Simulation summary

With GGA-PBE, we obtain for the (100) face of theta-Al2O3 [#12] (11.6 Å thick) a mean distance to the nearest neighbour of 1.800 Å, a distance between the film's outermost nuclei of 9.708 Å and a shortest distance between two atoms of 1.763 Å. With GGA-PBEsol, we obtain for Ni substituting for Cr in O3-type NaCrS2 [#166] (site fraction 1/7) a lattice constant a of 3.526 Å, a lattice constant c of 19.20 Å, a mean distance from the doped site to its 6 nearest neighbours of 2.340 Å and a change in volume per atom of -0.947 %. With r²SCAN, we obtain for Ag substituting for Li in Li3NbS4 [#215] (site fraction 1/12) a substitution energy of 1.91 eV. As measured, undoped SrHfO3 (cubic perovskite, Pm-3m) has a band gap of 6.1 eV. Calculations on Bi substituting for Sr in SrHfO3 [#74] (site fraction 1/6) with r2SCAN+rVV10 yield a theoretical widest gap near the Fermi level of 3.328 eV and a theoretical gap between filled and empty levels of 0.000 eV. In experiments on FeIn2S4 (Fd-3m), a = 10.598 Å (spinel). With GGA-PBE, we obtain for indite (FeIn2S4) a lattice constant a of 10.67 Å. Calculations on Sb substituting for Te (next to 3 Au and 1 In) in AuInTe2 [#160] (site fraction 1/14) with r²SCAN (remark: doubtful) yield a density of states within about 0.4 eV of the Fermi level of 0.164 states/eV per atom. With GGA-PBE, we obtain for InSc2AlO6 [#146] a theoretical band gap of 3.63 eV. With LDA, we obtain for the (110) face of MgWO4 [#141] (4.8 Å thick) an electron affinity of 4.26 eV. With GGA-PBEsol, we obtain for Nb2W3 [#12] a shortest distance between two atoms of 2.697 Å. With MACE-MPA-0 (machine-learned potential), we obtain for Ag substituting for Cd in chalcopyrite CdSiAs2 (site fraction 1/8) a substitution energy of 0.65 eV. With r2SCAN0, we obtain for F substituting for O (4-fold site) in Sc2ZnGeO6 [R3] (4.17% F) a theoretical widest gap near the Fermi level of 2.525 eV, a theoretical gap between filled and empty levels of 2.454 eV, a net spin moment of the cell of 1 μB and a largest spin moment on one atom of 0.157 μB. Calculations on SnPbFeTaO6 [#216] with GGA-PBEsol (remark: not the ground state) yield a volume of 12.6 Å³/atom. With GGA-PBEsol, we obtain for Cs2SnGeBr3Cl3 [#47] (remark: doubtful: the cell and its end members may not have kept one structure) an energy of mixing from Cs2SnGeBr6 and Cs2SnGeCl6 in the P4/mmm structure of -3.283 meV/atom. Calculations on the (110) face of Rb4HCl3 [#123] (9.7 Å thick) with HSE06@PBE yield an electron affinity of 0.80 eV. Calculations on P substituting for Se (next to 3 Mo) in TaMoSe4 [#187] (site fraction 1/16) with PET-OMat-S (machine-learned potential) (remark: doubtful: it includes the strain energy of another functional's geometry) yield a substitution energy of 1.08 eV. With PET-MAD-S 1.6 (machine-learned potential), we obtain for In5AlN4As2 [#8] a formation energy of -0.19 eV/atom. Calculations on Pb substituting for Sb in ullmannite NiSbS (x_Pb = 25%) with r²SCAN yield a lattice constant a of 5.948 Å, a mean distance from the doped site to its 4 nearest neighbours of 2.648 Å and a change in volume per atom of 0.946 %. Calculations on a neutral Hg vacancy (site 5 of 6) in Hg6Se5Te [P3m1] (36-atom cell, from the pure elements) with LDA (remark: doubtful: it includes the strain energy of another functional's geometry) yield a formation energy of 2.36 eV. With vdW-DF, we obtain for a neutral missing Se atom (site 6 of 6) in WMoSe3Te [#156] (36-site supercell) a theoretical gap between filled and empty levels of 0.153 eV. With GGA-PBE, we obtain for As substituting for Te (next to 2 Bi and 4 Sb) in a sheet of BiSbTe3 (x_As = 16.7%) a work function of 5.07 eV. With GGA-PBEsol, we obtain for the (110) face of thortveitite-type In2Ge2O7 [#12] (10.5 Å thick) an ionization potential of 7.44 eV. With PET-OMAD-S (machine-learned potential), we obtain for the (001) face of MoAl12 [#204] (7.6 Å thick) a surface energy of 1.25 J/m2. With GGA-PBE, we obtain for a neutral Sb vacancy (site 1 of 6) in Sb6SeTe8 [P1] (30-atom cell) (remark: doubtful) a net spin moment of the cell of 0.284 μB and a largest spin moment on one atom of 0.055 μB. With GGA-PBEsol, we obtain for C substituting for N (site 4 of 4) in In3Al2GaN6 [Cm] (1 in 24) a lattice constant a of 5.745 Å, a lattice constant b of 9.943 Å, a lattice constant c of 5.829 Å, a mean distance from the doped site to its 4 nearest neighbours of 2.069 Å and a change in volume per atom of 0.403 %. Calculations on the (11-20) surface of Li2Zn [R3m] (8.5 Å film) with PET-OMat-S (machine-learned potential) yield a surface energy of 0.44 J/m2. Calculations on a neutral missing Mn atom in NbMn2Al [#225] (supercell size: 32 atoms, reference: pure elements) with MACE-MPA-0 (machine-learned potential) yield a formation energy of 1.32 eV. Calculations on ZnCdSn2O6 [#146] with GGA-PBE yield a density of 6.665 g/cm³, a mean distance to the nearest neighbour of 2.088 Å, a lattice constant a of 5.478 Å, a lattice constant c of 14.70 Å, a mean distance from Cd to its 6 nearest neighbours of 2.367 Å and a mean distance from Zn to its 6 nearest neighbours of 2.222 Å. Calculations on a neutral Zr vacancy in Hf3ZrC2N2 [Pm] (32-atom cell, from the pure elements) with LDA (remark: doubtful: it includes the strain energy of another functional's geometry) yield a formation energy of 6.21 eV. Calculations on Sb substituting for Bi (next to 6 Se) in laitakarite (Bi4Se3) (site fraction 1/16) with PET-MAD-S 1.6 (machine-learned potential) (remark: doubtful: it includes the strain energy of another functional's geometry) yield a substitution energy of 0.50 eV. With GGA-PBEsol, we obtain for MgZnSnO4 [Imma] a lattice constant a of 6.082 Å, a lattice constant b of 6.108 Å, a lattice constant c of 8.608 Å, a density of 5.657 g/cm³, a mean distance to the nearest neighbour of 2.009 Å and a mean distance from Sn to its 4 nearest neighbours of 1.978 Å. With PBE+D3(BJ), we obtain for a 2D sheet of BiSbSe2Te [#160] (1-layer slab) a cleavage energy of 0.42 J/m2. With r2SCAN+rVV10, we obtain for C40 TaSi2 a density of states within about 0.4 eV of the Fermi level of 0.292 states/eV per atom.